Calculated properties

With HSE06, we obtain for MoIr2 (space group I41/amd) (remark: doubtful: it includes the strain energy of another functional's geometry) a formation energy per atom of -0.31 eV/atom.
Calculations on FePd2Pt2 (space group Cm, #8) with PBEsol yield a formation energy per atom of -0.10 eV/atom.
Calculations on Fe2Ir (space group C2/m, #12) with PBEsol (remark: doubtful: it relaxed to a cell whose proportions differ from the given one's by over 8%) yield a formation energy per atom of 0.01 eV/atom.
With HSE06, we obtain for Sr2Cu2SbAs (space group Imma, #74) (remark: doubtful: it includes the strain energy of another functional's geometry) a formation energy per atom of -0.79 eV/atom.
With WC, we obtain for Y5SnS4 (space group I4/m, #87) (remark: doubtful: it includes the strain energy of another functional's geometry) a formation energy per atom of -1.85 eV/atom.
With r2SCAN+D3(BJ), we obtain for an atomically thin sheet of In2Sb4Se4Te5 (space group Cm, #8) (1 layer) a formation energy per atom of -0.22 eV/atom.
With r2SCAN+rVV10, we obtain for Ni2Al (space group Pnma) (remark: doubtful: it includes the strain energy of another functional's geometry) a formation energy per atom of -0.51 eV/atom.
Calculations on Sc4PdAg3 (space group P4/mmm, #123) with optB88-vdW (remark: doubtful: it includes the strain energy of another functional's geometry) yield a formation energy per atom of -0.45 eV/atom.
Calculations on Sc2GaF9 (space group P-3m1, #164) with HSE06 (remark: doubtful: it includes the strain energy of another functional's geometry) yield a formation energy per atom of -3.74 eV/atom.
Calculations on YCu4 (space group I4/mmm, #139) with PBEsol yield a formation energy per atom of -0.12 eV/atom.
With SevenNet-l3i5 (machine-learned potential), we obtain for WNi2Cu (space group P4/mmm, #123) a formation energy per atom of -0.04 eV/atom.
Calculations on Sc5Sb4Te (space group I4/m, #87) with HSE06 (remark: doubtful: it includes the strain energy of another functional's geometry) yield a formation energy per atom of -1.19 eV/atom.
With vdW-DF2, we obtain for Hf2ZrScAl6 (space group C2, #5) (remark: doubtful: it includes the strain energy of another functional's geometry) a formation energy per atom of -0.41 eV/atom.
With HSE06, we obtain for NbIr3 (space group P63/mmc) (remark: doubtful: it includes the strain energy of another functional's geometry) a formation energy per atom of -0.78 eV/atom.
With r2SCAN, we obtain for Ca3Mg4Sc (space group P4/mmm, #123) a formation energy per atom of -0.06 eV/atom.
Calculations on BaScAuSe3 (space group P21/m, #11) with r2SCAN yield a formation energy per atom of -1.62 eV/atom.
Calculations on Y3AgPd2Si2Ge (space group Amm2) with LDA (remark: doubtful: it includes the strain energy of another functional's geometry) yield a formation energy per atom of -0.90 eV/atom.
Calculations on ZnCd5Se3Te3 (space group Pm, #6) with LDA (remark: doubtful: it includes the strain energy of another functional's geometry) yield a formation energy per atom of -0.42 eV/atom.
Calculations on Lu6IrO12 (space group R-3, #148) with r2SCAN+D3(BJ) yield a formation energy per atom of -3.27 eV/atom.
Calculations on Y2RhGa3 (space group P63/mmc) with HSE06 (remark: doubtful: it includes the strain energy of another functional's geometry) yield a formation energy per atom of -0.88 eV/atom.
Calculations on SnGe3STe2Se (space group P1, #1) with vdW-DF-cx (remark: doubtful: it includes the strain energy of another functional's geometry) yield a formation energy per atom of -0.23 eV/atom.
Calculations on chalcopyrite lithium gallium selenide with HSE06 yield a formation energy per atom of -1.05 eV/atom.
With LDA, we obtain for MgSc6Sn (space group P-6m2, #187) a formation energy per atom of -0.25 eV/atom.
With HSE06, we obtain for YCu4Ga6 (space group P-6m2, #187) a formation energy per atom of -0.25 eV/atom.